## silver (Ag) (space group Fm3̄m), free-standing [111] NW (diameter 0.77 nm), 19 atoms per unit cell
PBEsol on rescaled r2SCAN geometries results
remark: not checked against measurements
excess energy over the bulk crystal (0 K): 0.691 eV/atom
excess energy per nominal surface area (0 K): 1.26 J/m²

## non-crystalline Si₃N₄ with 4.3 surface NH₂ and 4.3 surface NH per square nanometer, tetrakis(dimethylamido)titanium adsorbed on a full inhibitor layer of acetic acid (bound by AcOH + NH2* → C2H3O2* + NH3; 4.3 per nm²), less one molecule per cell,, 1.16 nm² surface unit cell, gas-phase pressure of 10 Pa
transition-state theory on ωB97M-V//r2SCAN+rVV10 results
remark: not checked against measurements; one patch of a glass that a learned potential made; the slab has a lower form; with estimated vibrations
log10 of the equilibrium fractional coverage by the intact molecule, ignoring reactions (250 °C): -6.1

## clean (111) facet of Cu, ethanethiol adsorbed, 0.88 nm² supercell
r2SCAN+rVV10 results
change in the cell's dipole moment on adsorption (positive if its positive end points outward): 0.53 e Å
change in work function on adsorption: -1.07 eV
zero-point correction to the adsorption energy: 0.02 eV
harmonic entropy of adsorption (250 °C, 1 bar): -154 J/(mol K)

## Mo(110), with half a layer of O in threefold hollows (2×1), C atom (bonded to H, 2 C and Zr; one of 5 alike) of intact adsorbed ZrCp(NMe2)3, coverage 0.89 per nm²
r2SCAN ΔSCF on r2SCAN+rVV10 geometries results
remark: not checked against measurements; at best metastable, as a reacted form is lower
initial-state part of the C 1s shift (relative to C bonded to H, 2 C and Zr in gaseous ZrCp(NMe2)3, after adding the adsorbate-free surface's work function): 1.64 eV

## a-InGaZnO₄ at a low density of 4.75 g/cm³, O atom (of a hydroxyl; neighbours Ga at 1.96 Å (which has 4 O), In at 2.23 Å (5 O), Zn at 2.25 Å (4 O); H at 0.969 Å; 0.97 Å from the defect) at interstitial H (charge -1; as a hydroxyl; nearest metals Ga at 2.4 Å, Zn at 2.6 Å, In at 2.6 Å, Ga at 3.0 Å and Ga at 3.1 Å)
r2SCAN ΔSCF results
remark: a learned potential made the glass; metals trap two of the electrons, and in HSE06 such forms are almost never as stable as charge +1; includes a lasting rearrangement of the glass; without the cell's charged background, about 0.2 eV higher per unit of positive charge
core-level O 1s binding-energy shift (relative to its element's mean in the defect-free film): 1.86 eV

## wurtzite AlN with Sc on 8.33% of the cation sites, (0001) film at +2% biaxial strain, one quasi-random Al44Sc4N48 cell, lowest unconstrained path found for polarization reversal in 48 formula units
r2SCAN+rVV10 results
remark: not checked against measurements
switching barrier: 75.4 meV per formula unit

## gaseous tris(tert-butyl)aluminium (Al(tBu)3), Al atom (bonded to 3 C), isolated molecular species
RPBE ΔSCF on r2SCAN+rVV10 geometries results
remark: its lab check passed, but lacked some of these elements
core-level Al 2p3/2 binding-energy shift (relative to Al bonded to 3 Cl in gaseous AlCl3): -3.74 eV

## non-crystalline In–Ga–Zn oxide with [In]:[Ga]:[Zn] = 4:2:3, In atom (bonded to 5 O; 2.78 Å from the defect) at interstitial H (charge +1; as a hydroxyl; nearest metals Ga at 2.5 Å, In at 2.5 Å, In at 2.6 Å, Ga at 2.7 Å and In at 2.8 Å)
HSE06 on r2SCAN geometries results
remark: such values missed their lab check, which had only other elements; a learned potential made the glass
quadrupole coupling C_Q of ¹¹⁵In: 199 MHz

## Si-terminated MnP-type NiSi(001) under a thin melt-quenched TiN layer, 103 Å² surface cell, crystal cut with its topmost layer 0.59 Å above the adjacent (Ni) layer, covered by 45 atoms/nm², mean of 2 samples
PBEsol + Boltzmann transport results
remark: the same calculation in r2SCAN missed its lab check on pure metals; a learned potential made the layer; the bare face reconstructs in this cell; so thin a layer can crystallize, which makes the result depend on the cell
diffuseness 1 - p of electron scattering (share of drift momentum lost, 0 if specular): 0.685
added resistivity times thickness per surface of a thick film (averaged over current directions): 11.89 μΩ cm nm
added resistivity times thickness per surface of a thick film (current along [010]): 16.37 μΩ cm nm
added resistivity times thickness per surface of a thick film (current along [100]): 7.40 μΩ cm nm

## an antiparallel bilayer of SnSe2 midway between AbC AcB and AbC BaC stacking, under a vertical pressure of 8 GPa, sites lettered from the bottom, anions in capitals
optB86b-vdW results
remark: not checked against measurements; sensitive to the choice of valence shells
energy (enthalpy) relative to AbC AcB stacking: 100.03 meV per unit cell
interlayer spacing between the facing atomic planes: 2.308 Å

## ruthenium monosilicide (RuSi) (space group Pm3̄m), free-standing (110) slab, 0.41 nm thick,, 2-atomic-layer-thick film
PBEsol on rescaled r2SCAN geometries results
remark: not checked against measurements
excess energy over the bulk crystal (0 K): 0.794 eV/atom
excess energy per nominal surface area (0 K): 2.12 J/m²

## aqueous oxidation of the Si-Si bond of SiH-Si across the dimer of a nine-atom cage cut from Si(100) and capped with H (a cluster model of silicon) by peracetic acid, microsolvated by 3 additional waters, 1 mol/L etchant, concerted oxidation
r2SCAN-D4/SMD//B3LYP-D4 results
remark: this method missed its lab check; the change with temperature is unreliable
log10 of the Eyring rate per bond in s⁻¹ (80 °C, 1 mol/L of etchant): 0.5